formula	theory	remark	thermochemical threshold energy at 0 K [eV]
the gas-phase dissociative ionization e⁻ + PH2(OSiMe3) → PH(OSiMe3) + H⁺ + 2 e⁻	PBE0-D3(BJ)//ωB97X-D3(BJ)	not checked against measurements	16.74
the gas-phase dissociative electron attachment e⁻ + RuO(OH) → RuO + OH⁻	ωB97M-V//ωB97X-D3(BJ)	not checked against measurements; a ground state's spin is unsure	2.16
the gas-phase dissociative ionization e⁻ + MgCl(NH2) → MgCl + NH2⁺ + 2 e⁻	PBE0-D3(BJ)//ωB97X-D3(BJ)	not checked against measurements	14.43
NiCl⁺ + OH + 2e⁻ channel in electron ionization of gas-phase NiCl(OH)	B2GP-PLYP-D3(BJ)//ωB97X-D3(BJ)	not checked against measurements	12.94